crystal, space group, functional, absorption cross section per unit volume of a small sphere in water from 400 to 700 nm [μm²/μm³], absorption cross section per unit volume of a small sphere in water from 700 to 1350 nm [μm²/μm³]
tetragonal Nb2 Pt1 Zr2, I4/mmm, r2SCAN meta-GGA, 13, 3.8
tetragonal Hf4 Ir3 Mo1, I4/mmm, r2SCAN meta-GGA, 10, 5.2